Calculated properties

r²SCAN with HSE06 band edges run on Ni2Ge on InAlAs2(001) (remark: this method failed a lab check: a barrier's change between two contacts on one III–V crystal; this method failed a lab check: a barrier's change between two nitrides or other such compounds on Si or Ge) finished: φBn = 0.75 eV, φBp = 0.61 eV
r²SCAN with HSE06 band edges run on PdH on β-Ga2O3(001) (remark: this method failed its lab check) finished: φBn = 0.73 eV, φBp = 3.46 eV
r²SCAN with HSE06 band edges run on ErBi/Si(111) interface (remark: this method failed its lab check; 4f levels left out) finished: φBn = 0.43 eV, φBp = 0.69 eV
r²SCAN+rVV10 with HSE06 band edges run on I-42d CuInSe2(110) with a P4/mmm PdHg(110) overlayer (remark: this method failed a lab check: a barrier's change between two metals on one substrate) finished: φBn = -0.03 eV, φBp = 0.77 eV
r²SCAN with HSE06 band edges run on Ba/AlP(110) interface (remark: this method failed a lab check: a barrier's change between two contacts on one III–V crystal; this method failed a lab check: a barrier's change between two nitrides or other such compounds on Si or Ge) finished: φBn = 0.43 eV, φBp = 1.83 eV
HSE06 run on Pd in place of Ni at the interface of NiSi(001) on Si(001), 1.12×10¹⁴ per cm² (remark: an idealized interface; the same calculation in r2SCAN failed its lab check) finished: Schottky barrier height for electrons = 0.88 eV, barrier height for hole injection from the contact = 0.27 eV
r²SCAN+rVV10 with HSE06 band edges run on Ag(111)/corundum-type Ga2O3(11−20) stack finished: φBn = 0.65 eV
r²SCAN with hybrid band edges run on amorphous P0.9Y0.1O2.4/GaN (remark: a learned potential made the glass; this method failed a lab check: barrier for electrons) finished: conduction band offset (barrier for electrons) = 4.831 eV
r²SCAN+rVV10 with HSE06 band edges run on P21 HfZrO4(102) [ferroelectric hafnia (210)] with a P-6m2 TaN(11-20) overlayer (remark: this method failed a lab check: a barrier's change between two metals on one substrate) finished: φBn = 1.24 eV, φBp = 4.48 eV
r²SCAN with HSE06 band edges run on RhIn/CdSe(0001) interface (remark: this method failed its lab check) finished: φBn = 0.00 eV, φBp = 1.41 eV
r²SCAN with hybrid band edges run on amorphous Tb0.8Si0.2O1.6 on GaN (remark: a learned potential made the glass; this method failed a lab check: barrier for electrons; 4f levels left out) finished: conduction band offset (barrier for electrons) = 1.916 eV
r²SCAN+rVV10 with HSE06 band edges run on Fm-3m TbTe(100) on P3121 Te(10-10) (remark: this method failed a lab check: a barrier's change between two metals on one substrate; 4f levels left out) finished: φBn = 0.32 eV, φBp = 0.09 eV
r²SCAN+rVV10 with HSE06 band edges run on monolayer InSe on MoSi2(110) (remark: this method failed a lab check: a barrier's change between two contacts, against spectra) finished: φBn = 0.232 eV, φBp = 2.18 eV
r²SCAN+rVV10 with HSE06 band edges run on Fm-3m Ir(110) on Pnma La2TiO5(001) (remark: this method failed a lab check: a barrier's change between two metals on one substrate) finished: φBn = 1.94 eV, φBp = 3.16 eV
r²SCAN with HSE06 band edges run on RhPb/4H-SiC(0001) interface (remark: this method failed its lab check) finished: φBn = 0.86 eV, φBp = 2.27 eV
r²SCAN with hybrid band edges run on amorphous AlO1.09N0.27/4H-SiC (remark: a learned potential made the glass; this method failed a lab check: barrier for electrons) finished: conduction band offset (barrier for electrons) = 0.605 eV
r²SCAN+rVV10 with HSE06 band edges run on TiN(001) on HfO2(001) (tetragonal zirconia structure) finished: φBn = 1.19 eV [observed: TiN on HfO2 (monoclinic): Schottky barrier for electrons 2 eV (film, XPS and XAS)]
r²SCAN with HSE06 band edges run on PtBi/ZnTe(001) interface (remark: this method failed its lab check) finished: φBn = 1.35 eV, φBp = 0.61 eV
r²SCAN with hybrid band edges run on amorphous Nb0.8Tb0.2O2.3 on GaN (remark: a learned potential made the glass; this method failed a lab check: barrier for electrons; 4f levels left out) finished: conduction band offset (barrier for electrons) = 0.795 eV
r²SCAN+rVV10 with HSE06 band edges run on R-3m BaGeF6(11-20) with an I4/mcm CuAl2(110) overlayer (remark: this method failed a lab check: a barrier's change between two metals on one substrate) finished: φBn = 1.26 eV, φBp = 7.30 eV
r²SCAN with HSE06 band edges run on CoAl/CdZnTe2(110) interface (remark: this method failed a lab check: a barrier's change between two contacts on one III–V crystal; this method failed a lab check: a barrier's change between two nitrides or other such compounds on Si or Ge) finished: φBn = 0.61 eV, φBp = 0.87 eV
r²SCAN+rVV10 with HSE06 band edges run on monolayer ZrSe3 on MoSi2(110) (remark: the sheet didn't stay whole; this method failed a lab check: a barrier's change between two contacts, against spectra) finished: φBn = 0.241 eV, φBp = 0.983 eV
r²SCAN with HSE06 band edges run on Ho/ZnSe(001) interface (remark: this method failed a lab check: a barrier's change between two contacts on one III–V crystal; this method failed a lab check: a barrier's change between two nitrides or other such compounds on Si or Ge; 4f levels left out) finished: φBn = 0.09 eV, φBp = 2.20 eV
r²SCAN+rVV10 with HSE06 band edges run on Im-3m Cr(110) on Cmc21 Si2N2O(110) (remark: this method failed a lab check: a barrier's change between two metals on one substrate) finished: φBn = 3.78 eV, φBp = 2.87 eV
r²SCAN+rVV10 with HSE06 band edges run on Fd-3m Si(100) with a P63/m Nb3Te4(10-10) overlayer (remark: this method failed a lab check: a barrier's change between two metals on one substrate) finished: φBn = 0.84 eV, φBp = 0.28 eV
r²SCAN with HSE06 band edges run on ScPt on AlGaN2(000-1) (remark: this method failed its lab check) finished: φBn = 1.54 eV, φBp = 2.64 eV
r²SCAN+rVV10 with HSE06 band edges run on Im-3 CoSb3(110) with a Pmmn Ag3Sn(001) overlayer (remark: this method failed a lab check: a barrier's change between two metals on one substrate) finished: φBn = 0.71 eV, φBp = 0.08 eV
r²SCAN with hybrid band edges run on amorphous Sr0.6Ta0.4O1.6/Si (remark: a learned potential made the glass; this method failed its lab check) finished: conduction band offset (barrier for electrons) = 1.195 eV, valence band offset (barrier for holes) = 3.852 eV
r²SCAN+rVV10 with HSE06 band edges run on monolayer SnSe2 on Y(0001) (remark: the sheet didn't stay whole; this method failed a lab check: a barrier's change between two contacts, against spectra) finished: φBn = -0.063 eV, φBp = 1.498 eV
r²SCAN+rVV10 with HSE06 band edges run on Fd-3m LiGa(111) on P63/mmc WSe2(0001) (remark: this method failed a lab check: a barrier's change between two metals on one substrate) finished: φBn = 0.33 eV, φBp = 1.09 eV
r²SCAN with HSE06 band edges run on YPt2/AlGaN2(10-10) interface (remark: this method failed its lab check) finished: φBn = 2.47 eV, φBp = 1.71 eV
r²SCAN+rVV10 with HSE06 band edges run on Li(110)/Hf-ended SrHfO3(010) stack finished: φBn = 0.89 eV